Computed values

Crystal, Symmetry, Case, Method, Result
La2Ni8SiGe, Immm, -, DFT (PBEsol), density of states within about 0.4 eV of the Fermi energy 0.628 states/eV per atom
GaIrMgTi, F-43m, uniaxially strained by -1% along [111], HSE06 hybrid DFT, calculated lowest direct band-gap energy E_dir 1.757 eV; ΔE vs. the undeformed cell 1.495 meV/atom; uniaxial stress (tension positive) -3.100 GPa